Computed values

We ran PBEsol+D3(BJ) on ordered Ga0.5Al1.5PBi in R3m, no. 160 (+0.75% biaxial strain in the (0001) plane) and found that its strain energy per atom is 1.074 meV per atom and its mean in-plane stress (negative in compression) is 0.875 GPa.
When Ta2PdRh3Al2 in I4mm, no. 107 is calculated with PET-OMAD-S (machine-learned potential), the bulk modulus B is 207 GPa.
When ordered Cd0.75Hg0.25S0.5Se0.5 in P3m1, no. 156 is calculated with EV93 (remark: doubtful), the mean electronic dielectric constant ε_∞ is 6.816 and the static refractive index n(0) averaged over directions is 2.611.
When barium orthostannate in P21/m, no. 11 (at 4 GPa) is calculated with DSH, the calculated E_gap is 6.2 eV.
We ran DFT-PBEsol on Y2Ir2Zn in Immm, no. 71 and found that its mean atomic volume is 19 Å^3/atom.
When 1T-NbTe2 in P-3m1 (-1.5% uniaxial strain along [1-100], other dimensions held) is calculated with HSE06+D3(BJ), the lowest optical phonon frequency at Γ (imaginary shown as negative) is 122.9 1/cm.
We ran DFT (LDA) on In2Al2NSb3 in P3m1, no. 156 and found that its mean atomic volume is 26 Å^3/atom.
We ran r2SCAN+D3(BJ) on CdBe3S3Se in Pmm2 and found that its lowest optical phonon frequency at Γ (imaginary shown as negative) is 67.56 1/cm, its mean electronic dielectric constant ε_∞ is 5.361 and its static refractive index n(0) averaged over directions is 2.316.